First-principles data

GaInSe2 (C2/m), nanosheet, 2 layers
functional: rev-vdW-DF2
electron affinity: 4.7 eV

In2V2O7 (C2/m), (110) surface, 10.3 Å film
functional: HSE
electron affinity: 4.8 eV

SnHfSr2O6 (I4/m), (100)-oriented surface, 8.5 Å film
functional: PBE0@PBE
electron affinity: 2.7 eV

Hf2TiO6 (P42/mnm), (001) surface, 14.0 Å film
functional: DFT-LDA
electron affinity: 2.4 eV

Cs2TeCl4Br2 (I4/mmm), (101)-oriented surface, 12.2 Å film
functional: rev-vdW-DF2
electron affinity: 4.1 eV

lutetium oxyselenide (Lu2O2Se) (P63/mmc), (11-20)-oriented surface, 7.4 Å film
functional: vdW-DF-cx
electron affinity: 2.7 eV

Al2GaInP4 (I-42m), (100)-oriented surface, 13.9 Å film
functional: DFT-LDA
electron affinity: 4.3 eV

yttrium(III) selenide (Y2Se3) (C2/c), (010)-oriented surface, 12.0 Å film
functional: WC
electron affinity: 3.6 eV

Ga4P3Sb (Cm), (010) surface, 5.9 Å film
functional: AM05
electron affinity: 4.7 eV

Zn2CdO3 (I4/mmm), (110)-oriented surface, 4.5 Å film
functional: GGA-PBEsol
electron affinity: 4.7 eV

FrICl2 (R-3m), (11-20)-oriented surface, 9.5 Å film
functional: LAK
electron affinity: 3.4 eV

Sc2MoO6 (P42/mnm), (001) surface, 9.3 Å film
functional: HISS
electron affinity: 2.1 eV

Bi2O2BrI, neutral I_Br in a sheet, 24-atom cell
functional: GGA-PBEsol
remark: doubtful
electron affinity: 4.8 eV

CuYO3 (Pbcm), (010)-oriented surface, 12.1 Å film
functional: r2SCAN+rVV10
electron affinity: 4.8 eV

SnZrS4 (Pmc21), nanosheet, 1 layer
functional: r2SCAN+D3(BJ)
electron affinity: 6.3 eV

PbK2SeTe (P21/m), (010)-oriented surface, 13.5 Å film
functional: TASK
electron affinity: 2.0 eV

InTeS (P21/c), (001)-oriented surface, 13.2 Å film
functional: PBEsol+D3(BJ)
electron affinity: 5.0 eV

TiMnPtAl (F-43m), (110) surface, 8.5 Å film
functional: r2SCAN+rVV10
electron affinity: 4.5 eV

zirconium tetrafluoride (ZrF4) (Ccce), nanosheet, 1 layer
functional: EV93
electron affinity: 3.5 eV

gallium niobate (GaNbO4) (P2/c), (001)-oriented surface, 9.9 Å film
functional: TM
electron affinity: 4.1 eV

Rb2SiF6 (Fm-3m), (110) surface, 8.9 Å film
functional: HSE06@PBE
electron affinity: 1.2 eV

SrRbSb (P4/nmm), (100)-oriented surface, 5.6 Å film
functional: HSE
electron affinity: 1.5 eV

Pb2CsCl5 (Immm), (100)-oriented surface, 6.5 Å film
functional: GGA-PBEsol
electron affinity: 3.1 eV

SrPO3F (P21/c), (001) surface, 6.9 Å film
functional: HSE
electron affinity: 1.4 eV